Within r2SCAN+rVV10, C$_{2}$NbSiTa$_{2}$ (I4mm, #107) is found to have a DOS near E$_{F}$ (about ±0.2 eV) of 0.228 states/eV per atom.